LiBa2CuO4 (P4/mmm); N12; calculated direct band gap 0.699 eV
Y2InGaC2O2 (P3m1); WC; calculated direct band gap 1.446 eV
tetragonal Mg₅S₄Te (I-4); DD-RSH-CAM; calculated direct band gap 4.492 eV
trigonal Sn₂Pt₃S₅Se₅ (P3m1), at 4 GPa; r2SCAN+D3(BJ) (remark: doubtful: the gap is so narrow that the bands may be crossed or inverted); calculated direct band gap 1.030 eV
trigonal InGa₂Al₃As₆ (P3m1), uniaxially strained by -1.6% along [11-20]; DD-r2SCANH; calculated direct band gap 1.399 eV
trigonal Cd₃ZnS₃Te (P3m1); hybrid DFT (HSE06); calculated direct band gap 0.648 eV
Al2InGa5As7Sb (Pm), +1% uniaxial strain along [001], other dimensions held; HSEsol (remark: doubtful: the result may owe much to the strain of another method's geometry); calculated direct band gap 0.201 eV
orthorhombic Mg₂TiSiN₄ (Pmn2₁); LAK; calculated direct band gap 3.620 eV
C14H9I (Pnma), at 3 GPa; r2SCAN+D4+SOC; calculated direct band gap 2.589 eV
monoclinic AlB₂N₃ (C2/m), at 1 GPa; HSE06@PBE; calculated direct band gap 4.522 eV
tetragonal Tl₂InBr₄Cl (I4mm); DFT (r2SCAN); calculated direct band gap 3.238 eV
α-Bi₂Se₃; r2SCAN+D3(BJ); calculated direct band gap 0.622 eV; vs experiment: band gap 0.28 eV (tetradymite type)